Calculated properties

Within r2SCAN meta-GGA, CuNiBaGe (R3m, rhombohedral) is found to have a barium 5p occupation number per atom of 6.0, a DOS-weighted average of E − E$_F$ over occupied Ba 5p states of -13.99 eV, a nickel 3d occupation number per atom of 9.0, a DOS-weighted average of E − E$_F$ over occupied Ni 3d states of -1.56 eV, a copper 3d occupation number per atom of 9.8 and a DOS-weighted average of E − E$_F$ over occupied Cu 3d states of -3.23 eV.
V$_2$MgO$_4$ (P-1, triclinic) was studied in r²SCAN+U, where its vanadium 3d occupation number per atom equals 3.1, its normalized first moment of the occupied V 3d projected density of states about the VBM equals -2.57 eV, its oxygen 2p occupation number per atom equals 5.1 and its normalized first moment of the occupied O 2p projected density of states about the VBM equals -4.53 eV.
Within r2SCAN meta-GGA, KTbSe$_2$O$_8$ (P-3, trigonal) is found to have an oxygen 2p occupation number per atom of 4.9 and a normalized first moment of the occupied O 2p projected density of states about the VBM of -1.93 eV.
Within r²SCAN+rVV10, IBrCl$_5$ (C2, monoclinic) is found to have an iodine 5p occupation number per atom of 3.6, a bromine 4p occupation number per atom of 4.9, a normalized first moment of the occupied Br 4p projected density of states about the VBM of -1.87 eV, a chlorine 3p occupation number per atom of 5.3 and a normalized first moment of the occupied Cl 3p projected density of states about the VBM of -2.39 eV.
Ta$_4$HfBa$_3$O$_{15}$ (Pc, monoclinic) was studied in r2SCAN meta-GGA, where its barium 5p occupation number per atom equals 5.9, its normalized first moment of the occupied Ba 5p projected density of states about the VBM equals -10.73 eV, its hafnium 5d occupation number per atom equals 1.7, its normalized first moment of the occupied Hf 5d projected density of states about the VBM equals -2.99 eV, its tantalum 5d occupation number per atom equals 2.3 and its normalized first moment of the occupied Ta 5d projected density of states about the VBM equals -3.89 eV.
Within r²SCAN+rVV10, triniobium octabromide (Nb$_3$Br$_8$) (R-3m, rhombohedral) is found to have a niobium 4d occupation number per atom of 4.0, a normalized first moment of the occupied Nb 4d projected density of states about the VBM of -3.06 eV, a bromine 4p occupation number per atom of 5.2 and a normalized first moment of the occupied Br 4p projected density of states about the VBM of -4.28 eV.
Within r²SCAN+rVV10, Sn$_2$InBr$_5$ (I4/mcm, tetragonal) is found to have an indium 5s occupation number per atom of 2.0, a normalized first moment of the occupied In 5s projected density of states about the VBM of -2.04 eV, an indium 5p occupation number per atom of 0.8, a tin 5s occupation number per atom of 1.9, a normalized first moment of the occupied Sn 5s projected density of states about the VBM of -4.99 eV and a tin 5p occupation number per atom of 1.5.
C$_{16}$H$_{24}$Br$_4$N$_2$Zn (P1, triclinic) was studied in r²SCAN+rVV10, where its nitrogen 2p occupation number per atom equals 3.5, its normalized first moment of the occupied N 2p projected density of states about the VBM equals -6.77 eV, its hydrogen 1s occupation number per atom equals 0.6, its normalized first moment of the occupied H 1s projected density of states about the VBM equals -4.95 eV, its zinc 3d occupation number per atom equals 10 and its normalized first moment of the occupied Zn 3d projected density of states about the VBM equals -4.93 eV.
Ga$_3$Mn$_6$V (P2$_1$/m, monoclinic) was studied in r2SCAN meta-GGA, where its vanadium 3d occupation number per atom equals 3.9, its DOS-weighted average of E − E$_F$ over occupied V 3d states equals -2.04 eV, its manganese 3d occupation number per atom equals 5.6, its DOS-weighted average of E − E$_F$ over occupied Mn 3d states equals -3.16 eV, its gallium 4s occupation number per atom equals 1.3 and its DOS-weighted average of E − E$_F$ over occupied Ga 4s states equals -7.25 eV.
Within r2SCAN meta-GGA, PtIrRhHf (Pmmm, orthorhombic) is found to have a hafnium 5d occupation number per atom of 3.0, a DOS-weighted average of E − E$_F$ over occupied Hf 5d states of -3.36 eV, a rhodium 4d occupation number per atom of 8.2, a DOS-weighted average of E − E$_F$ over occupied Rh 4d states of -2.75 eV, an iridium 5d occupation number per atom of 7.9 and a DOS-weighted average of E − E$_F$ over occupied Ir 5d states of -2.92 eV.
Nb14VMo (P4/mmm) was studied in r2SCAN meta-GGA, where its niobium 4d occupation number per atom equals 4.2, its DOS-weighted average of E − E$_F$ over occupied Nb 4d states equals -1.72 eV, its vanadium 3d occupation number per atom equals 3.7, its DOS-weighted average of E − E$_F$ over occupied V 3d states equals -1.40 eV, its molybdenum 4d occupation number per atom equals 5.2 and its DOS-weighted average of E − E$_F$ over occupied Mo 4d states equals -1.91 eV.
Mn$_2$TbBaO$_6$ (P2$_1$/c, monoclinic) was studied in r²SCAN+U, where its barium 5p occupation number per atom equals 5.9, its DOS-weighted average of E − E$_F$ over occupied Ba 5p states equals -11.16 eV, its terbium 5d occupation number per atom equals 1.1, its DOS-weighted average of E − E$_F$ over occupied Tb 5d states equals -3.82 eV, its manganese 3d occupation number per atom equals 4.9 and its DOS-weighted average of E − E$_F$ over occupied Mn 3d states equals -4.41 eV.
Ba$_2$SiTe$_5$ (Pnma, orthorhombic) was studied in r²SCAN+rVV10, where its barium 5p occupation number per atom equals 6.0, its normalized first moment of the occupied Ba 5p projected density of states about the VBM equals -14.08 eV, its silicon 3p occupation number per atom equals 2.5, its tellurium 5s occupation number per atom equals 1.8, its normalized first moment of the occupied Te 5s projected density of states about the VBM equals -11.59 eV and its tellurium 5p occupation number per atom equals 4.7.
Within r2SCAN meta-GGA, AlGaCu (F-43m, cubic) is found to have a copper 3d occupation number per atom of 9.7, a DOS-weighted average of E − E$_F$ over occupied Cu 3d states of -4.24 eV, a gallium 4s occupation number per atom of 1.1, a DOS-weighted average of E − E$_F$ over occupied Ga 4s states of -6.71 eV, a gallium 4p occupation number per atom of 2.4 and a DOS-weighted average of E − E$_F$ over occupied Ga 4p states of -3.53 eV.
Ca2PdCu3As4 (P-4m2) was studied in r2SCAN meta-GGA, where its arsenic 4p occupation number per atom equals 4.1 and its DOS-weighted average of E − E$_F$ over occupied As 4p states equals -3.72 eV.
Within r2SCAN meta-GGA, Zr$_4$BN$_2$ (Cmcm, orthorhombic) is found to have a zirconium 4d occupation number per atom of 2.7, a DOS-weighted average of E − E$_F$ over occupied Zr 4d states of -2.61 eV, a boron 2p occupation number per atom of 2.6, a DOS-weighted average of E − E$_F$ over occupied B 2p states of -2.14 eV, a nitrogen 2p occupation number per atom of 4.1 and a DOS-weighted average of E − E$_F$ over occupied N 2p states of -4.85 eV.
Within r2SCAN meta-GGA, Zn$_4$Pd$_3$Ni (I4/mmm, tetragonal) is found to have a nickel 3d occupation number per atom of 9.1, a DOS-weighted average of E − E$_F$ over occupied Ni 3d states of -1.62 eV, a palladium 4d occupation number per atom of 9.6, a DOS-weighted average of E − E$_F$ over occupied Pd 4d states of -3.48 eV, a zinc 3d occupation number per atom of 10 and a DOS-weighted average of E − E$_F$ over occupied Zn 3d states of -7.51 eV.
C11H14BrKN4O2Pt (C2/m) was studied in r²SCAN+rVV10, where its bromine 4p occupation number per atom equals 5.7 and its normalized first moment of the occupied Br 4p projected density of states about the VBM equals -1.35 eV.
Rh2PdSb (I4/mmm) was studied in r2SCAN meta-GGA, where its antimony 5p occupation number per atom equals 3.1 and its DOS-weighted average of E − E$_F$ over occupied Sb 5p states equals -4.89 eV.
AuBa$_2$Si$_2$ (C2/m, monoclinic) was studied in r2SCAN meta-GGA, where its barium 5p occupation number per atom equals 6.0, its DOS-weighted average of E − E$_F$ over occupied Ba 5p states equals -13.79 eV, its gold 5d occupation number per atom equals 9.7, its DOS-weighted average of E − E$_F$ over occupied Au 5d states equals -4.84 eV, its silicon 3p occupation number per atom equals 3.6 and its DOS-weighted average of E − E$_F$ over occupied Si 3p states equals -2.17 eV.
Rh$_3$GdC (Pm-3m, cubic) was studied in r2SCAN meta-GGA, where its gadolinium 5d occupation number per atom equals 2.0, its DOS-weighted average of E − E$_F$ over occupied Gd 5d states equals -3.30 eV, its gadolinium 4f occupation number per atom equals 7.1, its DOS-weighted average of E − E$_F$ over occupied Gd 4f states equals -4.89 eV, its rhodium 4d occupation number per atom equals 8.1 and its DOS-weighted average of E − E$_F$ over occupied Rh 4d states equals -2.92 eV.
Within r2SCAN meta-GGA, RhCo$_2$ScC (P4/mmm, tetragonal) is found to have a carbon 2p occupation number per atom of 3.5 and a DOS-weighted average of E − E$_F$ over occupied C 2p states of -5.58 eV.
Cs2RbCrH6 (Fm-3m) was studied in r2SCAN meta-GGA, where its cesium 5p occupation number per atom equals 6.0, its normalized first moment of the occupied Cs 5p projected density of states about the VBM equals -8.03 eV, its rubidium 4p occupation number per atom equals 6.0, its normalized first moment of the occupied Rb 4p projected density of states about the VBM equals -11.08 eV, its chromium 3d occupation number per atom equals 4.8 and its normalized first moment of the occupied Cr 3d projected density of states about the VBM equals -0.59 eV.
HgAg$_2$SeCl$_2$ (Cmc2$_1$, orthorhombic) was studied in r²SCAN+rVV10, where its silver 4d occupation number per atom equals 9.9, its normalized first moment of the occupied Ag 4d projected density of states about the VBM equals -2.46 eV, its mercury 5d occupation number per atom equals 9.9, its normalized first moment of the occupied Hg 5d projected density of states about the VBM equals -6.77 eV, its selenium 4p occupation number per atom equals 4.7 and its normalized first moment of the occupied Se 4p projected density of states about the VBM equals -2.84 eV.